the gas-phase dissociation WFCl4 → WCl4 + F was studied in PBE0-D3(BJ)//ωB97X-D3(BJ) (remark: not checked against measurements), where its bond dissociation energy (BDE) at 0 K equals 4.23 eV.
Within ωB97M-V//ωB97X-D3(BJ), the vapor-phase elimination of atomic H from RuH₂Cl₂ to give RuHCl₂ (remark: not checked against measurements) is found to have a bond dissociation energy (BDE) at 0 K of 2.37 eV.
the gas-phase dissociation Fe(CO)(NO) → Fe(CO) + NO was studied in B2GP-PLYP-D3(BJ)//ωB97X-D3(BJ) (remark: not checked against measurements; the double hybrid and the other functionals disagree; a ground state's spin is unsure), where its bond dissociation energy (BDE) at 0 K equals 1.51 eV.
Within ωB97M-V//ωB97X-D3(BJ), the gas-phase dissociation TMDSO → CH3SiH(O)CH3 + SiHMe2 (parent molecule: 1,1,3,3-tetramethyldisiloxane) (remark: not checked against measurements) is found to have a bond dissociation energy (BDE) at 0 K of 5.78 eV.
the gas-phase dissociation TaHCl → TaH + Cl was studied in r²SCAN-D4//ωB97X-D3(BJ) (remark: not checked against measurements; includes a large, rough spin-orbit shift; a ground state's spin is unsure), where its bond dissociation energy (BDE) at 0 K equals 4.98 eV.
the gas-phase dissociation ZnMeI → ZnMe + I was studied in PBE0-D3(BJ)//ωB97X-D3(BJ) (remark: not checked against measurements), where its bond dissociation energy (BDE) at 0 K equals 3.46 eV.
the gas-phase dissociation SiH3(nPr) → SiH3 + nPr was studied in B2GP-PLYP-D3(BJ)//ωB97X-D3(BJ) (remark: not checked against measurements), where its bond dissociation energy (BDE) at 0 K equals 3.53 eV.
the gas-phase dissociation V(OMe)4 → V(OMe)3 + OCH3 was studied in B2GP-PLYP-D3(BJ)//ωB97X-D3(BJ) (remark: not checked against measurements), where its bond dissociation energy (BDE) at 0 K equals 3.72 eV.